DFT results

## orthorhombic cadmium germanium nitride (space group Pna2_1, No. 33)
a photovoltaic cell's simulation (drift-diffusion, with HSE06's gap and AMSET on r2SCAN's bands) results
power conversion efficiency under 520 nm laser illumination: 50.4 %
FF under 520 nm laser irradiation: 72 %
short-circuit responsivity under a 520 nm laser: 396 mA/W
PV cell open circuit voltage under laser light (λ = 520 nm): 1.76 V

## rhombohedral ordered AsTeI0.25Cl0.75 (space group R3m, No. 160), light: 520, lifetime: 1, gap: HSE06, bands: semilocal
a photovoltaic cell's simulation (drift-diffusion, with HSE06's gap and AMSET on r2SCAN's bands) results
power conversion efficiency under 520 nm laser illumination: 36.3 %
PV cell open circuit voltage under laser light (λ = 520 nm): 1.04 V
short-circuit responsivity under a 520 nm laser: 418 mA/W
FF under 520 nm laser irradiation: 83 %

## tetragonal ordered Mg0.25Zn0.75Te (space group I-42m, No. 121), light: 520, lifetime: 1, gap: HSE06, bands: semilocal
a photovoltaic cell's simulation (drift-diffusion, with HSE06's gap and AMSET on r2SCAN's bands) results
power conversion efficiency under 520 nm laser illumination: 57.6 %
PV cell open circuit voltage under laser light (λ = 520 nm): 1.64 V
short-circuit responsivity under a 520 nm laser: 414 mA/W
FF under 520 nm laser irradiation: 85 %

## rhombohedral ordered Mg0.2Zn0.8Te (space group R3m, No. 160), light: 520, lifetime: 1, gap: HSE06, bands: semilocal
a photovoltaic cell's simulation (drift-diffusion, with HSE06's gap and AMSET on r2SCAN's bands) results
power conversion efficiency under 520 nm laser illumination: 59.3 %
PV cell open circuit voltage under laser light (λ = 520 nm): 1.75 V
short-circuit responsivity under a 520 nm laser: 395 mA/W

## LiCu3Al4Te8 (space group P-4), light: 520, lifetime: 1, gap: HSE06, bands: semilocal
a photovoltaic cell's simulation (drift-diffusion, with HSE06's gap and AMSET on r2SCAN's bands) results
power conversion efficiency under 520 nm laser illumination: 59.3 %
PV cell open circuit voltage under laser light (λ = 520 nm): 1.75 V
short-circuit responsivity under a 520 nm laser: 391 mA/W
FF under 520 nm laser irradiation: 87 %

## LiInTe2 (space group Pna21), light: 520, lifetime: 1, gap: HSE06, bands: semilocal
a photovoltaic cell's simulation (drift-diffusion, with HSE06's gap and AMSET on r2SCAN's bands) results
power conversion efficiency under 520 nm laser illumination: 56.6 %
PV cell open circuit voltage under laser light (λ = 520 nm): 1.62 V
short-circuit responsivity under a 520 nm laser: 408 mA/W
FF under 520 nm laser irradiation: 85 %

## Zn8Se7S (space group C2)
a photovoltaic cell's simulation (drift-diffusion, with HSE06's gap and AMSET on r2SCAN's bands) results
power conversion efficiency under 520 nm laser illumination: 61.1 %
FF under 520 nm laser irradiation: 85 %
short-circuit responsivity under a 520 nm laser: 388 mA/W
PV cell open circuit voltage under laser light (λ = 520 nm): 1.86 V

## CuAlTeSe (space group Cc), light: 520, lifetime: 1, gap: HSE06, bands: semilocal
a photovoltaic cell's simulation (drift-diffusion, with HSE06's gap and AMSET on r2SCAN's bands) results
power conversion efficiency under 520 nm laser illumination: 58.5 %
PV cell open circuit voltage under laser light (λ = 520 nm): 1.67 V
short-circuit responsivity under a 520 nm laser: 402 mA/W
FF under 520 nm laser irradiation: 87 %